Simulation summary

Within PBE0-D3(BJ)/SMD//B3LYP-D4, Si–O bond scission in aqueous Si(OSiH3)(OH)2-OSiH3, a molecular model of SiO2, by H2O with the aid of NH3 (associative pathway, 3 additional explicit waters, etchant concentration 1 mol/L) (remark: this method missed its lab check; the change with temperature is unreliable) is found to have a log10 of the Eyring rate per bond in s⁻¹ (80 °C, 1 mol/L of etchant) of 1.4.
Within harmonic transition-state theory on rev-vdW-DF2, Mo(C6H6)(CO)2(a) → Mo(CO)2(a) + C6H6(a) on the molybdenum (110) surface (remark: this method missed its lab check on barriers; a much lower path may exist; DFT didn't follow the whole path) is found to have a log10 of the forward rate constant in s⁻¹ (200 °C) of -9.7, a log10 of the forward rate constant in s⁻¹ (300 °C) of -5.7, a log10 of the forward rate constant in s⁻¹ (400 °C) of -2.9 and a log10 of the backward rate constant in s⁻¹ (300 °C, per site at unit coverages) of -7.5.